First-principles data

When Zr15N16 in Im-3m, #229 is calculated with r²SCAN, the bulk modulus is 249 GPa.
When Na2Co(CO3)2 in R-3, #148 is calculated with r2SCAN+U, the bulk modulus is 80 GPa.
When FeCoPt2 in P4/mmm is calculated with r²SCAN, the bulk modulus is 224 GPa.
We ran r2SCAN+U on Cd3Co3Fe2O12 in Ia-3d, #230 and found that its bulk modulus is 137 GPa.
We ran r2SCAN+U on CuZnO2 in C2/m and found that its bulk modulus is 156 GPa.
When Mn3N in P-4m2, #115 is calculated with r²SCAN, the bulk modulus is 89 GPa.
When BaP in P-62m, #189 is calculated with r2SCAN+rVV10, the bulk modulus is 41 GPa.
We ran GGA-PBEsol on NiBe2 in P-3m1, #164 and found that its bulk modulus is 174 GPa.